When C6H4ClNO2 (P1, triclinic) is calculated with r²SCANh, the calculated minimum direct band gap is 4.428 eV.
We ran SCAN on RbLi2YCl6 (R-3, rhombohedral) (shear strain of +1.8% between the [0001] and [1-100] directions) and found that its calculated minimum direct band gap is 5.945 eV.
When Be2CdZnSe4 (R3m, rhombohedral) is calculated with GGA-PBEsol, the ΔE_f is -0.63 eV atom⁻¹.
We ran AM05 on Y3ScGe4 (Cm) and found that its ΔE_f is -0.92 eV atom⁻¹.
When CdHg4SSe4 (Imm2, orthorhombic) is calculated with Stillinger-Weber (force field), the atomic volume is 27.4 Å3/atom.
We ran r²SCAN on β-Sn (I41/amd, tetragonal) (uniaxial strain ε = +0.5% along [001]) and found that its lattice constant a is 5.857 angstrom, its lattice parameter c is 3.221 angstrom, its crystallographic density D_x is 7.135 g/cm³, its average nearest-neighbor distance is 3.037 angstrom, its shortest bond length from Sn to its first coordination sphere is 3.037 angstrom and its maximum first-shell Sn–neighbour separation r_max is 3.221 angstrom. Experiment gives unstrained Sn (β, I41/amd) a = 5.831, c = 3.182 Å. Experiment gives unstrained Sn (β, white, I41/amd) a density of 7298 kg/m³ (298 K).
We ran HSE on MgHgSe2 (P-4m2, tetragonal) and found that its atomic volume is 27.8 Å3/atom.
When zinc-blende InP (F-43m, cubic) (shear strain of +3.6% between the [110] and [001] directions) is calculated with DD-RSH-CAM, the calculated band gap is 1.21 eV. Experimentally, unstrained InP (sphalerite, F-43m) has a band gap of 1.3 eV.
When ScPt2Ag (P4/mmm, tetragonal) is calculated with PET-OMAD-S (machine-learned potential) (remark: doubtful: the cell is unstable against strain in DFT), the elastic modulus C11 is 161.7 GPa, the elastic modulus C12 is 179.8 GPa, the elastic modulus C13 is 119.2 GPa, the elastic modulus C33 is 241.5 GPa and the elastic modulus C44 is 71.07 GPa.
When TiAu2 (I4/mmm, tetragonal) (uniaxial strain ε = +2.4% along [100]) is calculated with HSE, the electronic DOS in a window of about ±0.2 eV centered on the Fermi energy is 0.312 states/eV per atom, the spin polarisation near the Fermi level is 33.68 %, the highest spin moment of any atom is 0.701 Bohr magnetons, the energy relative to the unstrained structure is -1.653 meV atom⁻¹ and the applied uniaxial stress (σ > 0 for tension) is -0.700 GPa.
We ran r²SCAN on K4AgCl5 (R-3m, rhombohedral) and found that its atomic volume is 28.6 Å3/atom.
When NaBiSSe (R3m, rhombohedral) is calculated with GGA-PBEsol, the ΔE_f is -0.75 eV atom⁻¹.